First-principles data

HSE06 predicts that tungsten at an interstitial site in Si (spin state with total moment 1 μB for defect charge +1 and 0 μB for defect charge 0) (remark: such values missed their lab check) has an energy released on relaxing charge state +1 from the equilibrium geometry of charge state 0 to its own of 0.09 eV, a Huang–Rhys factor in charge state +1, starting from the geometry of charge state 0 of 3.7, an effective phonon energy at charge +1, +1/0 configuration coordinate of 24 meV, an energy released on relaxing charge state 0 from the equilibrium geometry of charge state +1 to its own of 0.09 eV, a Huang–Rhys factor in charge state 0, starting from the geometry of charge state +1 of 3.4 and an effective phonon energy at charge 0, +1/0 configuration coordinate of 26 meV.
r2SCAN gives Y on La's site in hexagonal La2O3 (P-3m1) (net spin 0 μB at charge 0 and 1 μB at charge -1) (remark: one charge would lose its carrier to a band; such values missed their lab check) an energy released on relaxing charge state 0 from the equilibrium geometry of charge state -1 to its own of 0.84 eV, a Huang–Rhys factor in charge state 0, starting from the geometry of charge state -1 of 25, an effective phonon energy at charge 0, 0/-1 configuration coordinate of 27 meV and an effective phonon energy at charge -1, 0/-1 configuration coordinate of 20 meV.
r2SCAN predicts that the hafnium self-interstitial in monoclinic HfO₂ (spin state with total moment 0 μB for defect charge +4 and 1 μB for defect charge +3) (remark: such values missed their lab check) has an energy released on relaxing charge state +4 from the equilibrium geometry of charge state +3 to its own of 0.80 eV, a Huang–Rhys factor in charge state +4, starting from the geometry of charge state +3 of 19, an effective phonon energy at charge +4, +4/+3 configuration coordinate of 33 meV, an energy released on relaxing charge state +3 from the equilibrium geometry of charge state +4 to its own of 0.80 eV, a Huang–Rhys factor in charge state +3, starting from the geometry of charge state +4 of 19 and an effective phonon energy at charge +3, +4/+3 configuration coordinate of 34 meV.
HSE06 gives the nitrogen self-interstitial in β-Si₃N₄ (spin magnetic moments of 1 and 0 μB in charge states -2 and -3, respectively, metastable in charge state -2) (remark: one charge is never the lowest (negative U); an unsure charge correction; from an extrapolated curve; such values missed their lab check) an energy released on relaxing charge state -2 from the equilibrium geometry of charge state -3 to its own of 0.88 eV and a Huang–Rhys factor in charge state -2, starting from the geometry of charge state -3 of 15.
r2SCAN predicts that a substitutional gold impurity at the gallium site in GaN (spin state with total moment 3 μB for defect charge +1 and 2 μB for defect charge 0) (remark: such values missed their lab check) has an energy released on relaxing charge state +1 from the equilibrium geometry of charge state 0 to its own of 0.40 eV, a Huang–Rhys factor in charge state +1, starting from the geometry of charge state 0 of 16, an effective phonon energy at charge +1, +1/0 configuration coordinate of 17 meV, an energy released on relaxing charge state 0 from the equilibrium geometry of charge state +1 to its own of 0.39 eV, a Huang–Rhys factor in charge state 0, starting from the geometry of charge state +1 of 16 and an effective phonon energy at charge 0, +1/0 configuration coordinate of 18 meV.
DD-r2SCAN gives a defect pair of an oxygen monovacancy and a substitutional tin impurity at the silicon site in α-quartz SiO₂ (P3₂21) (spin state with total moment 1 μB for defect charge -1 and 0 μB for defect charge -2) (remark: the same atoms are lower as another defect; such values missed their lab check) an energy released on relaxing charge state -1 from the equilibrium geometry of charge state -2 to its own of 1.37 eV, a Huang–Rhys factor in charge state -1, starting from the geometry of charge state -2 of 52, an effective phonon energy at charge -1, -1/-2 configuration coordinate of 21 meV, an energy released on relaxing charge state -2 from the equilibrium geometry of charge state -1 to its own of 1.44 eV, a Huang–Rhys factor in charge state -2, starting from the geometry of charge state -1 of 49 and an effective phonon energy at charge -2, -1/-2 configuration coordinate of 24 meV.
DD-r2SCAN gives nitrogen at an interstitial site in 4H-SiC (spin state with total moment 1 μB for defect charge +2 and 0 μB for defect charge +1) (remark: such values missed their lab check) an energy released on relaxing charge state +2 from the equilibrium geometry of charge state +1 to its own of 0.50 eV, a Huang–Rhys factor in charge state +2, starting from the geometry of charge state +1 of 6.9, an effective phonon energy at charge +2, +2/+1 configuration coordinate of 65 meV, an energy released on relaxing charge state +1 from the equilibrium geometry of charge state +2 to its own of 0.55 eV, a Huang–Rhys factor in charge state +1, starting from the geometry of charge state +2 of 7.2 and an effective phonon energy at charge +1, +2/+1 configuration coordinate of 72 meV.
HISS predicts that an indium monovacancy in c-In₂O₃ (indium site having 6 oxygen neighbours, mean distance 2.19 Å, excess of spin-up over spin-down worth 1 μB at charge 0 and 0 μB at charge -1) (remark: one charge is never the lowest (negative U); such values missed their lab check) has an energy released on relaxing charge state 0 from the equilibrium geometry of charge state -1 to its own of 1.60 eV, a Huang–Rhys factor in charge state 0, starting from the geometry of charge state -1 of 45, an effective phonon energy at charge 0, 0/-1 configuration coordinate of 33 meV, an energy released on relaxing charge state -1 from the equilibrium geometry of charge state 0 to its own of 1.62 eV, a Huang–Rhys factor in charge state -1, starting from the geometry of charge state 0 of 47 and an effective phonon energy at charge -1, 0/-1 configuration coordinate of 32 meV.
HSE06 gives a substitutional silver impurity at the gallium site in β-Ga₂O₃ (gallium site having 6 oxygen neighbours, mean distance 2.00 Å, excess of spin-up over spin-down worth 1 μB at charge +1 and 2 μB at charge 0) (remark: such values missed their lab check) an energy released on relaxing charge state +1 from the equilibrium geometry of charge state 0 to its own of 0.90 eV, a Huang–Rhys factor in charge state +1, starting from the geometry of charge state 0 of 18, an effective phonon energy at charge +1, +1/0 configuration coordinate of 43 meV, an energy released on relaxing charge state 0 from the equilibrium geometry of charge state +1 to its own of 1.04 eV, a Huang–Rhys factor in charge state 0, starting from the geometry of charge state +1 of 22 and an effective phonon energy at charge 0, +1/0 configuration coordinate of 42 meV.
HSE06 gives a substitutional copper impurity at the hafnium site in ordered Hf₀.₅Zr₀.₅O₂ (Pc) (spin state with total moment 2 μB for defect charge -1 and 1 μB for defect charge -2) (remark: such values missed their lab check) an energy released on relaxing charge state -1 from the equilibrium geometry of charge state -2 to its own of 0.94 eV, a Huang–Rhys factor in charge state -1, starting from the geometry of charge state -2 of 19, an effective phonon energy at charge -1, -1/-2 configuration coordinate of 43 meV, an energy released on relaxing charge state -2 from the equilibrium geometry of charge state -1 to its own of 1.00 eV, a Huang–Rhys factor in charge state -2, starting from the geometry of charge state -1 of 23 and an effective phonon energy at charge -2, -1/-2 configuration coordinate of 37 meV.
r2SCAN gives an indium monovacancy in InP (spin state with total moment 1 μB for defect charge -2 and 0 μB for defect charge -3) (remark: from an extrapolated curve; such values missed their lab check) an energy released on relaxing charge state -2 from the equilibrium geometry of charge state -3 to its own of 0.16 eV and a Huang–Rhys factor in charge state -2, starting from the geometry of charge state -3 of 15.
HISS gives a substitutional calcium impurity at the zirconium site in monoclinic ZrO₂ (spin state with total moment 0 μB for defect charge 0 and 1 μB for defect charge -1) (remark: one charge is never the lowest (negative U); such values missed their lab check) an energy released on relaxing charge state -1 from the equilibrium geometry of charge state 0 to its own of 4.17 eV.
r2SCAN predicts that Mn on Ga's site in InGaZnO4 (P2/m) (with its cations ordered, net spin 4 μB at charge 0 and 5 μB at charge -1) (remark: one charge would lose its carrier to a band; from an extrapolated curve; such values missed their lab check) has an energy released on relaxing charge state -1 from the equilibrium geometry of charge state 0 to its own of 0.91 eV and a Huang–Rhys factor in charge state -1, starting from the geometry of charge state 0 of 23.
DD-r2SCAN predicts that a hafnium monovacancy in HfSiO₄ (I4₁/amd) (spin magnetic moments of 2 and 1 μB in charge states +2 and +1, respectively, metastable in charge state +1) (remark: such values missed their lab check) has an energy released on relaxing charge state +2 from the equilibrium geometry of charge state +1 to its own of 1.49 eV, a Huang–Rhys factor in charge state +2, starting from the geometry of charge state +1 of 36, an effective phonon energy at charge +2, +2/+1 configuration coordinate of 36 meV, an energy released on relaxing charge state +1 from the equilibrium geometry of charge state +2 to its own of 1.58 eV, a Huang–Rhys factor in charge state +1, starting from the geometry of charge state +2 of 33 and an effective phonon energy at charge +1, +2/+1 configuration coordinate of 43 meV.
r2SCAN predicts that Pd on Al's site in alpha-Al2O3 (R-3c) (net spin 0 μB at charge +1 and 1 μB at charge 0) (remark: such values missed their lab check) has an energy released on relaxing charge state +1 from the equilibrium geometry of charge state 0 to its own of 1.18 eV, a Huang–Rhys factor in charge state +1, starting from the geometry of charge state 0 of 16, an effective phonon energy at charge +1, +1/0 configuration coordinate of 65 meV, an energy released on relaxing charge state 0 from the equilibrium geometry of charge state +1 to its own of 1.29 eV, a Huang–Rhys factor in charge state 0, starting from the geometry of charge state +1 of 18 and an effective phonon energy at charge 0, +1/0 configuration coordinate of 63 meV.